At the r²SCAN level, orthorhombic Sc₃GaAl₂P₆ [No. 21] (remark: doubtful: the cell and its end members may not have kept one structure) shows an energy relative to the composition-weighted average of Ga₂AlP₃ and Sc₂AlP₃ in their C222 forms of 35.19 meV atom⁻¹.